Simulation summary

formula, case, method, remark, "mean O 1s ΔBE (initial state, same atoms, defective minus defect-free) [eV]"
amorphous InGaZnO4 (cooled at 3 K/ps), "10 O atoms (those within 4 Å of the defect) at an O vacancy (charge 0; the missing O was bonded to 1 Ga and 2 Zn; nearest metals Zn at 1.5 Å, Ga at 1.7 Å, Zn at 1.9 Å, Zn at 3.2 Å and Zn at 3.5 Å)", r²SCAN, not checked against measurements; a learned potential made the glass, 0.01